First-principles data

Task: estimate the r²SCAN result for an O atom (bonded to 2 Ga and 1 Zn; 2.99 Å from the defect) at an O vacancy holding one H (charge +1; as H on metal; the missing O was bonded to 1 Ga and 3 Zn; nearest metals Ga at 1.7 Å, Zn at 2.0 Å, Zn at 2.3 Å, Zn at 2.6 Å and Ga at 3.8 Å) in amorphous InGaZnO4 of low density (4.75 g/cm³) (remark: not checked against measurements; a learned potential made the glass; without the cell's charged background, about 0.2 eV higher per unit of positive charge; with the core hole its sign may differ).
Answer: O 1s BE shift (initial state only) vs. mean O BE of the defect-free film -0.26 eV and defect-induced initial-state shift in the O 1s binding energy of the same atom 0.33 eV